Simulation summary

When a (112̄0)-oriented AlTlPAs surface [P3m1, no. 156] (6.2 Å thick film) is calculated with PBEsol, the computed band gap is 0.49 eV.
We ran r²SCAN on Cu₅Pt [Cmmm, no. 65] and found that its density of states within about 0.4 eV of the Fermi level is 0.318 states/eV per atom.
When GeSi₄C [P3m1, no. 156] is calculated with optB88-vdW, the density of states within about 0.4 eV of the Fermi level is 0.062 states/eV per atom.
We ran r²SCAN on a thin film exposing the (001) face of NiGe (approx. thickness 12 Å, Al instead of the outermost Ge) and found that its density of states within about 0.2 eV of the Fermi level is 0.297 states/eV per atom.
We ran PBEsol on a neutral Br-site vacancy (V_Br) in LiBr [I4/mmm, no. 139] (biaxially strained by +2% in the (001) plane, cell of 32 atoms) and found that its net spin moment of the cell is 1 μB and its largest spin moment on one atom is 0.019 μB.
We ran LDA on awaruite (FeNi₃) and found that its density of states within about 0.2 eV of the Fermi level is 0.762 states/eV per atom, its spin polarisation near the Fermi level is -59.60 % and its largest spin moment on one atom is 2.853 μB. Measurements on it find an ordered moment of 2.97 μB (Cu3Au type, for Fe, ordered, neutron diffraction).
We ran PBEsol on a neutral Si-on-Ge antisite defect (Si_Ge) (next to 1 Si and 3 Sn) in SnSi₂Ge₃ [P3m1, no. 156] (24 atoms per supercell) and found that its density of states within about 0.4 eV of the Fermi level is 0.083 states/eV per atom.
We ran PBEsol on a thin film exposing the (001) face of MnSe (approx. thickness 10 Å, Zn instead of the outermost Mn) and found that its net magnetic moment is 1.07 μB/atom.
When the (10-10) surface of LiAuSn2 [P-3m1] (3.7 Å film) is calculated with PET-OMAD-S (machine-learned potential), the surface energy is 0.57 J/m2.
We ran PBEsol on As substituting for Ge (site 1 of 2) in 4H-Ge [P63/mmc] (1 in 32) and found that its computed gap between filled and empty levels is 0.000 eV.
When a substitutional Sb impurity at the Te site (Sb_Te) in a sheet of MoSTe (1 in every 12 substituted) is calculated with LDA (remark: doubtful), the work function is 5.78 eV.
We ran PBEsol on a thin film exposing the (001) face of W₂V (~13 Å slab cut parallel to {110} of the cubic parent structure, with Mo occupying the outermost W sites) and found that its density of states within about 0.2 eV of the Fermi level is 0.707 states/eV per atom.
We ran PBE on In3Sn [Fm-3m] (remark: doubtful: the cell and its end members may not have kept one structure) and found that its energy of mixing from In and Sn in the Im-3m structure is -18.52 meV/atom.
We ran PBEsol on Pb4SSeTe2 [C2/m] and found that its lattice constant a is 14.57 Å, its lattice constant b is 4.400 Å, its lattice constant c is 7.619 Å, its density is 8.252 g/cm³, its mean distance to the nearest neighbour is 3.049 Å and its β of the conventional cell is 100.0 °.
We ran MACE-MPA-0 (machine-learned potential) on rock-salt YSb [Fm-3m] and found that its longitudinal speed of sound in a polycrystal is 4.253 km/s, its transverse speed of sound in a polycrystal is 2.464 km/s and its elastic Debye temperature is 261.8 K.
When TiSiO₄ [C2, no. 5] is calculated with HSE06, the computed widest gap near the Fermi level is 5.661 eV and the computed gap between filled and empty levels is 5.661 eV.